formula	case	functional	remark	result
gaseous AlCl(NMe2)2	name: chlorobis(dimethylamido)aluminium	ωB97M-V//ωB97X-D3(BJ)	-	Al(3p) character of the attached electron's orbital at the anion's equilibrium geometry 42 %; Al(3s) character of the attached electron's orbital at the anion's equilibrium geometry 26 %; N(2p) character of the attached electron's orbital at the anion's equilibrium geometry 10 %; Cl(3p) character of the attached electron's orbital at the anion's equilibrium geometry 6 %; excess-electron MO fraction outside the free atoms' occupied AO shells (optimized anion) 8 %; r_rms of the extra electron's orbital in the relaxed anion 2.2 angstrom
gaseous AlMe(iBu)	name: isobutyl(methyl)aluminium	ωB97M-V//ωB97X-D3(BJ)	-	Al(3p) character of the attached electron's orbital at the anion's equilibrium geometry 37 %; Al(3s) character of the attached electron's orbital at the anion's equilibrium geometry 32 %; C(2p) character of the attached electron's orbital at the anion's equilibrium geometry 11 %; H(1s) character of the attached electron's orbital at the anion's equilibrium geometry 6 %; C(2s) character of the attached electron's orbital at the anion's equilibrium geometry 4 %; excess-electron MO fraction outside the free atoms' occupied AO shells (optimized anion) 9 %
gaseous AlMe2Ph	name: dimethyl(phenyl)aluminium	ωB97M-V//ωB97X-D3(BJ)	-	Al(3p) character of the attached electron's orbital at the anion's equilibrium geometry 53 %; Al(3s) character of the attached electron's orbital at the anion's equilibrium geometry 14 %; C(2p) character of the attached electron's orbital at the anion's equilibrium geometry 10 %; H(1s) character of the attached electron's orbital at the anion's equilibrium geometry 6 %; excess-electron MO fraction outside the free atoms' occupied AO shells (optimized anion) 13 %; r_rms of the extra electron's orbital in the relaxed anion 2.6 angstrom
gaseous AlCl2(dmp)	name: dichloro(3-dimethylaminopropyl)aluminium	ωB97M-V//ωB97X-D3(BJ)	the ion is at best metastable	Al(3p) character of the attached electron's orbital at the anion's equilibrium geometry 36 %; Al(3s) character of the attached electron's orbital at the anion's equilibrium geometry 28 %; Cl(3p) character of the attached electron's orbital at the anion's equilibrium geometry 12 %; C(2p) character of the attached electron's orbital at the anion's equilibrium geometry 5 %; excess-electron MO fraction outside the free atoms' occupied AO shells (optimized anion) 10 %; r_rms of the extra electron's orbital in the relaxed anion 2.2 angstrom
gaseous Al(tBu)3	name: tris(tert-butyl)aluminium	ωB97M-V//ωB97X-D3(BJ)	-	Al(3p) character of the attached electron's orbital at the anion's equilibrium geometry 68 %; Al(3s) character of the attached electron's orbital at the anion's equilibrium geometry 12 %; C(2p) character of the attached electron's orbital at the anion's equilibrium geometry 8 %; H(1s) character of the attached electron's orbital at the anion's equilibrium geometry 4 %; excess-electron MO fraction outside the free atoms' occupied AO shells (optimized anion) 4 %; r_rms of the extra electron's orbital in the relaxed anion 2.3 angstrom
gaseous AlH2(OtBu)	name: (tert-butoxo)dihydridoaluminium	ωB97M-V//ωB97X-D3(BJ)	the ion is at best metastable	Al(3p) character of the attached electron's orbital at the anion's equilibrium geometry 67 %; Al(3s) character of the attached electron's orbital at the anion's equilibrium geometry 14 %; H(1s) character of the attached electron's orbital at the anion's equilibrium geometry 8 %; O(2p) character of the attached electron's orbital at the anion's equilibrium geometry 5 %; excess-electron MO fraction outside the free atoms' occupied AO shells (optimized anion) 5 %; r_rms of the extra electron's orbital in the relaxed anion 2.3 angstrom
gaseous AlH2(OSiMe3)	name: dihydrido(trimethylsiloxo)aluminium	ωB97M-V//ωB97X-D3(BJ)	-	Al(3p) character of the attached electron's orbital at the anion's equilibrium geometry 69 %; Al(3s) character of the attached electron's orbital at the anion's equilibrium geometry 14 %; H(1s) character of the attached electron's orbital at the anion's equilibrium geometry 8 %; excess-electron MO fraction outside the free atoms' occupied AO shells (optimized anion) 5 %; r_rms of the extra electron's orbital in the relaxed anion 2.2 angstrom
gaseous AlH(OSiMe3)	name: hydrido(trimethylsiloxo)aluminium	ωB97M-V//ωB97X-D3(BJ)	-	Al(3p) character of the attached electron's orbital at the anion's equilibrium geometry 44 %; Al(3s) character of the attached electron's orbital at the anion's equilibrium geometry 33 %; H(1s) character of the attached electron's orbital at the anion's equilibrium geometry 15 %; r_rms of the extra electron's orbital in the relaxed anion 2.0 angstrom
gaseous Al(iPr)3	name: triisopropylaluminium	ωB97M-V//ωB97X-D3(BJ)	-	Al(3p) character of the attached electron's orbital at the anion's equilibrium geometry 67 %; Al(3s) character of the attached electron's orbital at the anion's equilibrium geometry 12 %; C(2p) character of the attached electron's orbital at the anion's equilibrium geometry 7 %; H(1s) character of the attached electron's orbital at the anion's equilibrium geometry 4 %; excess-electron MO fraction outside the free atoms' occupied AO shells (optimized anion) 6 %; r_rms of the extra electron's orbital in the relaxed anion 2.4 angstrom
gaseous Al(CH2tBu)Cl2	name: dichloro(neopentyl)aluminium	ωB97M-V//ωB97X-D3(BJ)	-	Al(3p) character of the attached electron's orbital at the anion's equilibrium geometry 36 %; Al(3s) character of the attached electron's orbital at the anion's equilibrium geometry 28 %; Cl(3p) character of the attached electron's orbital at the anion's equilibrium geometry 12 %; C(2p) character of the attached electron's orbital at the anion's equilibrium geometry 8 %; excess-electron MO fraction outside the free atoms' occupied AO shells (optimized anion) 11 %; r_rms of the extra electron's orbital in the relaxed anion 2.1 angstrom